| Compound | Symmetry | Case | Method | Remark | Result |
|---|---|---|---|---|---|
| InNiO<sub>3</sub>(001) surface | Pnma, orthorhombic | slab thickness = 7.6 Å | r²SCAN | - | N(E) within ~0.2 eV of E<sub>F</sub> 0.133 states/eV per atom; spin polarization ratio near the Fermi energy 69.73 %; largest atomic spin magnetic moment 0.989 Bohr magnetons |
| Mg5VRh6 | Cmmm | (010) surface, 12.9 Å film | r2SCAN+rVV10 | - | N(E) within ~0.2 eV of E<sub>F</sub> 0.430 states/eV per atom |
| UAu<sub>2</sub>(10-10) surface | P6/mmm, hexagonal | slab thickness = 12.4 Å | GGA-PBEsol | not the ground state | N(E) within ~0.2 eV of E<sub>F</sub> 1.859 states/eV per atom; spin polarization ratio near the Fermi energy 73.89 %; largest atomic spin magnetic moment 2.475 Bohr magnetons |
| Y<sub>2</sub>Pt<sub>6</sub>Al | - | (001)-cut slab, ~12 Å thick, indexed on the ordered crystal's axes | GGA-PBEsol | - | N(E) within ~0.2 eV of E<sub>F</sub> 0.457 states/eV per atom |
| Ti4TaAl5 | P2/m | (110) surface, 5.2 Å film | r²SCAN | - | N(E) within ~0.2 eV of E<sub>F</sub> 1.170 states/eV per atom |
| Y<sub>4</sub>Rh<sub>2</sub>Au | R-3m, rhombohedral | - | BEEF-vdW | - | N(E) within ~0.2 eV of E<sub>F</sub> 0.714 states/eV per atom |
| KRh<sub>2</sub>P<sub>2</sub>(100) surface | I4/mmm, tetragonal | slab thickness = 7.8 Å | GGA-PBEsol | - | N(E) within ~0.2 eV of E<sub>F</sub> 0.676 states/eV per atom |
| HfTi<sub>4</sub>N<sub>4</sub>(001) surface | I4/m, tetragonal | slab thickness = 4.2 Å | rev-vdW-DF2 | doubtful | N(E) within ~0.2 eV of E<sub>F</sub> 0.504 states/eV per atom |
| MnMoP<sub>2</sub>(11-20) surface | P6<sub>3</sub>/mmc, hexagonal | slab thickness = 6.4 Å | HSE | - | N(E) within ~0.2 eV of E<sub>F</sub> 0.299 states/eV per atom; spin polarization ratio near the Fermi energy -8.87 %; largest atomic spin magnetic moment 3.100 Bohr magnetons |
| NbAlC(110) surface | P4/nmm, tetragonal | slab thickness = 6.6 Å | r2SCAN+rVV10 | - | N(E) within ~0.2 eV of E<sub>F</sub> 0.361 states/eV per atom |
| columbium | - | (001)-cut slab, film thickness ~14 Å | HSE12 | - | N(E) within ~0.2 eV of E<sub>F</sub> 0.822 states/eV per atom |
| HfAuIn | P-6m2 | - | optB86b-vdW | - | N(E) within ~0.2 eV of E<sub>F</sub> 0.566 states/eV per atom; mean carrier speed at the Fermi energy 4.820 10⁵ m/s |